We ran r2SCAN+rVV10 on a metal-ferroelectric-metal stack of (111)-oriented Pca2_1 Hf0.5Zr0.5O2 and Ir(111) electrodes at zero bias (6 cation planes thick, ordered alloy, fcc Ir strained to fit the film, abrupt single-domain model, polarization counted from cubic fluorite, with 1/2 O removed for each outermost cation at its top interface, polarized away from the top interface, at the interface that the polarization points away from) (remark: not checked against measurements) and found that its areal number density of film O to electrode Ir contacts is 4.4 per nm², its minimum O(film)–Ir(electrode) interatomic distance d_min is 2.08 Å, its mean contact distance between the film's oxygen and the electrode's iridium atoms is 2.15 Å, its areal number density of film Hf to electrode Ir contacts is 15.5 per nm², its minimum Hf(film)–Ir(electrode) interatomic distance d_min is 2.72 Å and its mean contact distance between the film's hafnium and the electrode's iridium atoms is 3.17 Å.
We ran r2SCAN+rVV10 on a short-circuited IrO2(110)/P4mm-BaTiO3(001)/IrO2(110) heterostructure with O-terminated IrO2 at both interfaces (11 cation planes thick, ending in BaO, rutile IrO2 strained to fit the film, single domain, polarity named as it started, at the interface that the polarization points toward) (remark: not checked against measurements; the film didn't stay uniform, so its phase and any polarization are only the starting ones; an interface reacted) and found that its areal number density of film O to electrode Ir contacts is 1.3 per nm², its minimum O(film)–Ir(electrode) interatomic distance d_min is 1.97 Å, its mean contact distance between the film's oxygen and the electrode's iridium atoms is 1.97 Å, its areal number density of film Ba to electrode O contacts is 12.7 per nm², its minimum Ba(film)–O(electrode) interatomic distance d_min is 2.55 Å and its mean contact distance between the film's barium and the electrode's oxygen atoms is 2.92 Å.